When PdHfO3 (R-3) is calculated with DFT (PBE), the cell volume per atom is 12.9 Å3/atom.

When a 2D form of tantalum disulphide is calculated with revPBE, the WF is 4.94 eV.

When rhombohedral CoNi₂Cu₂ (R3m, no. 160) (biaxially strained by +0.5% in the (0001) plane) is calculated with SevenNet-l3i5 (machine-learned potential), the energy difference ΔE with respect to the unstrained lattice is 0.627 meV/atom and the average of the two in-plane principal stresses (tension taken as positive) is 1.756 GPa.

When In2GaAlN4 (Pm) (+2% uniaxial strain along [010], other dimensions held) is calculated with DFT (PBEsol), the calculated minimum direct band gap is 0.575 eV.